According to r2SCAN on r2SCAN+rVV10 geometries, a surface O atom (bonded to 2 Hf, and to Si of the adsorbate; 0.1 Å above the adsorbate-free surface's top heavy atom; one of 2 alike) beside the adsorbed product of the step SiCl3* → SiCl2* + Cl* (earlier: Si2Cl6 dissociates at its bond to SiCl3; SiCl3 = trichlorosilyl) on pristine (-111) facet of m-HfO2 (at a coverage of 0.76/nm²) (remark: the product may have lower forms) has a Bader atomic charge q(O) in the electronic ground state of -1.50 e, a Bader charge of O with the core hole (hole charge included) of -0.87 e and a CLS_max − CLS_min for O 1s over like atoms (initial state) of 0.06 eV.
According to r2SCAN+rVV10//rev-vdW-DF2, Al(CH3CH(CH2)CH3)3 adsorbed on Al-terminated RuAl(100) precovered with 6.2 CO per nm² (A = 1.61 nm²) (remark: the same calculation in rev-vdW-DF2 missed its lab check on clean surfaces; the layer rearranges into a higher form than its reference, and a lower one may exist; an adsorbed state may be short-lived; it binds differently on the clean surface) has a coverage-induced change in adsorption energy from the clean surface (positive if weaker) of 0.01 eV.
At the rev-vdW-DF2 level, diffusion of subsurface F toward the Si/Ti-terminated TiSi(210) surface (axes b < c < a, 1.0 F atoms/nm², from its most stable site 2.15 to 4.3 Å deep to that up to 2.15 Å deep) (remark: not checked against measurements; the saddle leads to a state with a displaced host atom; not the effective barrier, as the route passes a lower minimum that would trap the atom) shows an energy of the saddle point relative to the starting site, without zero-point energy of 0.59 eV.
According to r2SCAN ΔSCF on r2SCAN+rVV10 geometries, a surface Co atom (bonded to 9 Co, and to C of the adsorbate; level with the adsorbate-free surface's top heavy atom; one of 2 alike) beside intact adsorbed C2H4 on adsorbate-free Co(0001) (at a coverage of 1.19/nm²) (remark: its calibration, in a metal, may not carry over; about the mean of a spin-split line) has a Co 2p3/2 binding energy (referenced to the Fermi level, calibrated to one measured line) of 778.33 eV.
At the r2SCAN on HSE06 geometries level, the O(i)–Zr(La) pair in hexagonal lanthanum sesquioxide (P-3m1) (charge +2, spin 1/2, about C1 symmetry, nucleus: O with 1 Zr at 2.10 Å, 1 O at 2.41 Å and 3 La at 2.52 to 2.57 Å, 2.41 Å from the atom with the most spin) (remark: in a test radical the isotropic part was over 25% off the all-electron value) shows a ¹⁷O Fermi contact term of -27.5 MHz and a ¹⁷O anisotropic HFCC A_aniso (A∥ = A_iso + 2A_aniso) of -23.4 MHz.
At the HSE06 on r2SCAN geometries level, an O atom (bonded to 1 In and 3 Zn; 3.76 Å from the defect) at an O vacancy holding one H (charge -1; as H on metal; the missing O was bonded to 2 In and 2 Zn; nearest metals Zn at 1.9 Å, In at 1.9 Å, Zn at 2.4 Å, In at 2.6 Å and Zn at 3.0 Å) in amorphous In-Zn mixed oxide with a molar In-to-Zn ratio of 1:2 (remark: such values missed their lab check; a learned potential made the glass; it may ionize in a larger cell; metals trap two of the electrons, and in HSE06 such forms are almost never as stable as charge +1) shows a ¹⁷O C_Q of -0.88 MHz.
According to r²SCAN, an In atom (bonded to 5 O; 2.68 Å from the defect) at interstitial H (charge +1; as a hydroxyl; nearest metals In at 2.7 Å, In at 2.7 Å, In at 2.8 Å, In at 2.9 Å and In at 3.0 Å) in amorphous In-Ga mixed oxide with a molar In-to-Ga ratio of 3:1 (remark: such values missed their lab check, which had only other elements; a learned potential made the glass; includes a lasting rearrangement of the glass) has a C_Q(¹¹⁵In) of 182 MHz and an EFG asymmetry parameter η of 0.52.
At the LAK on r2SCAN geometries level, a Ga atom (bonded to 5 O at 1.85 to 2.11 Å) in amorphous Ga-Zn mixed oxide with a molar Ga-to-Zn ratio of 2:1 (melt-quench model no. 5, without defects) (remark: such values missed their lab check; a learned potential made the glass) shows a ⁷¹Ga quadrupole coupling C_Q (eQV_zz/h) of -21.0 MHz.
At the r2SCAN+rVV10 level, O3 adsorbed on zinc-blende ZnS(110) with a H2S layer of one per top Zn, 1/3 split into SH and H (adsorbed without dissociation, 0.82/nm²) (remark: not checked against measurements; at best metastable, as a reacted form is lower in r2SCAN+rVV10) shows an adsorption energy E_ads (negative = exothermic) of -0.49 eV.
According to DD-PBE0, H at an interstitial site in amorphous In-Mg oxide (In:Mg = 5:1 at. ratio) (Fermi energy at E_C, chemical potential set by ½H2) (remark: a learned potential made the glass; not checked against measurements) has a site-to-site variation (standard deviation) of ΔH_f for the defect with charge +1 of 0.21 eV and a standard deviation of E_form across sites for q = -1 (only the hydride included at q = -1) of 0.31 eV.
According to HSE06-D3//r2SCAN+rVV10, WCl6 on Si(100)-(2×1) where every dimer carries one OH on one atom and one H on the other, the OH always on the same side of the row (adsorbed without dissociation, 0.85/nm²) (remark: not checked against measurements; its spin isn't that in which it was relaxed; the program warned about an electronic state; the gap nearly closes, so it's sensitive to the cell and method; the surface is metastable, as it has a lower form; at best metastable, as a reacted form is lower in r2SCAN+rVV10) has an adsorption energy E_ads (negative = exothermic) of -0.81 eV.
At the TASK level, a •N≡Al2Ga dangling bond with an added F, near the interface of Si3N4 on polar-face Al0.25Ga0.75N (at a depth of 1.0 Å in Al0.25Ga0.75N, measured from interface 2 between its N face (000-1) and Si3N4) (remark: one site in one model; a lower structure may be missing; the passivant doesn't stay bonded at the defect; the defect moves or rebonds away from this site; its depth differs with its charge; the same calculation in HSE06 missed its lab check) shows a (-1/-2) charge transition level above the VBM of Al0.25Ga0.75N of 1.58 eV.
According to HSE06, the Sc(Al)–O(N) pair in aluminium nitride (AlN) (charge 0, spin 1/2, about C1 symmetry, nucleus: N with 4 Al at 1.87 to 1.90 Å, 3.6 Å from the atom with the most spin) has a ¹⁴N Fermi contact hyperfine constant of 26.2 MHz, a dipolar hyperfine coupling T of ¹⁴N (A∥ = A_iso + 2T) of 1.65 MHz, a ¹⁴N quadrupole coupling constant e²qQ/h of -0.24 MHz, an EFG asymmetry parameter η of 0.84, a N↑ − N↓ in the atom's Voronoi cell of 0.051 electrons and a net s-electron spin within the atom's projector augmented-wave sphere of 0.008 electrons.
According to RPBE//r2SCAN+rVV10, the reaction O-H* + O-Al(acac)2* → (O)2Al(acac)* + Hacac (later ligand exchange; following O-H* + Al(acac)3 → O-Al(acac)2* + Hacac; the grafted Al is bonded to one O of the surface) on a-SiO2 surface with an areal OH density of 4.1 × 10¹⁴ cm⁻² (simulation cell of area 1.45 nm²) (remark: r2SCAN+rVV10 missed its lab check on barriers; may be largely strain; one patch of a glass that a learned potential made) has an activation energy of 1.03 eV, an E(TS) − E(adsorbed products) of 0.23 eV and an overall activation energy (maximum energy increase from any state to any later state, including desorption) of 1.03 eV.
According to LAK on r2SCAN geometries, an O atom (neighbours In at 2.09 Å (which has 6 O), In at 2.11 Å (3 O), In at 2.12 Å (5 O); 3.29 Å from the defect) at an O vacancy holding one H (charge 0; as H on metal; the missing O was bonded to 1 In and 2 Zn; nearest metals Zn at 1.6 Å, Zn at 2.0 Å, In at 2.1 Å, Zn at 3.8 Å and In at 4.0 Å) in a-InGaZnO4 at a low density of 5.24 g/cm³ (remark: a learned potential made the glass; it may ionize in a larger cell; this form is never the stable one in HSE06) has a s-channel spin population in the atom's projector augmented-wave sphere of 0.010 electrons and a spin-up minus spin-down p occupancy of the atom's PAW sphere of 0.052 electrons.
At the HSE06 on r2SCAN geometries level, an O atom (bonded to 4 In; 3.28 Å from the defect) at an O vacancy (charge +2; the missing O was bonded to 3 In; nearest metals In at 2.3 Å, In at 2.3 Å, In at 2.6 Å, In at 3.0 Å and In at 3.5 Å) in In2O3 in the amorphous phase (remark: such values missed their lab check; a learned potential made the glass; includes a lasting rearrangement of the glass) shows a ¹⁷O C_Q of 2.46 MHz.
At the PW6B95-D3(BJ)//ωB97X-D3(BJ) level, the post-reactive complex for GaH2(CH3) + AlH3 → GaH3 + AlH2(CH3) (ligand exchange, gas phase) (total electron spin 0) (remark: not checked against measurements) shows an enthalpy relative to the separated reactants at 298 K of -142.5 kJ mol⁻¹.
According to PBE0-D3(BJ)/SMD//B3LYP-D4 with 12 explicit outer waters, the aqueous equilibrium [Ga(C2H8N2)2(H2O)2]³⁺ + C2H8N2 ⇌ [Ga(C2H8N2)3]³⁺ + 2 H2O (ligand, in any protonation state: ethylenediamine) (remark: the same calculation in ωB97M-V/SMD missed its lab check; the method's mean absolute error on like measurements is 3.3 log units; a structure keeps a stray imaginary mode) has a decadic logarithm of the complexation constant at 25 °C of 8.9.
According to DD-PBE0 on HSE06 geometries, the Ge(Al)–C(O) pair in corundum (aluminum(III) oxide) (charge +1, spin 1, about C1 symmetry, nucleus: Al with 5 O at 1.84 to 1.97 Å and 1 C at 1.98 Å, 1.98 Å from the atom with the most spin) has a ²⁷Al nuclear quadrupole coupling constant (NQCC) of -5.22 MHz and a N↑ − N↓ in the atom's Voronoi cell of 0.046 electrons.
At the rev-vdW-DF2//r2SCAN+rVV10 level, the etch step (*Si)SiCl3 + *Ge-Cl → *Si-*Ge + SiCl4(g), where the two that stay were already bonded before the step (SiCl4 leaving, with a neighbour's Cl; once the site has reacted with 2 HCl) on Si0.5Ge0.5(100)-(2×1), with one Cl on each dimer atom (at the Si that starts bonded to Cl at 2.04, Cl at 2.04, Cl at 2.04 and Si at 2.38 Å, whose 2.38 Å bond breaks, 1.22 nm² cell) (remark: not checked against measurements; includes the strain of a crowded layer; may include the relief of strain in an etched pit; one random arrangement of the alloy) shows a reaction energy, products adsorbed (before desorption) of 0.48 eV.
According to HISS, C on O's site with added H near the interface of amorphous Al2O3 on amorphous In3GaZn2O8 (0.3 Å into the amorphous Al2O3 from interface 1) (remark: one site in one model; one charge is only metastable; the glass itself may hold the carrier; includes a wider rearrangement of the stack; its depth differs with its charge; the same calculation in HSE06 missed its lab check) has a thermodynamic charge-state transition energy (+3/-1) measured from the valence band top of amorphous In3GaZn2O8 of 3.37 eV and a thermodynamic charge-state transition energy (+1/0) measured from the valence band top of amorphous In3GaZn2O8 of 3.99 eV.
According to r²SCAN, GaN, layered hexagonal, buckling suppressed by constraint, cation-site dopants Be (4.17%) and Sn (4.17%) (stress-free, Ga44Be2Sn2N48 SQS supercell, one configuration) (remark: not checked against measurements) has a relative energy with respect to the wurtzite phase of 469.0 meV per formula unit.
At the r²SCAN level, RhSi (P213) (B20 structure, in tension along [110], other stresses relaxed) (remark: this method missed its lab check) shows an ideal tensile strength σ_ideal at the first Cauchy stress maximum of 18.0 GPa and an ideal strength to Young's modulus ratio of 0.070.
At the RPBE//r2SCAN+rVV10 level, the ligand transfer F* + SnCl4 → Cl* + SnFCl3, which hands Cl to a top Hf atom (originally bonded to 6 F) on glassy HfF4 (cell area 1.39 nm²) (remark: r2SCAN+rVV10 missed its lab check on barriers; a higher saddle may lie on the way; a lower path may exist; one site of one small amorphous model) shows an activation energy E_a, referenced to the adsorbed state of 0.04 eV, a TS energy relative to separated reactants of 0.74 eV, a reverse reaction barrier with the products still adsorbed of -0.04 eV and an overall energy barrier, desorption included (largest energy rise from any state to any later state) of 0.78 eV.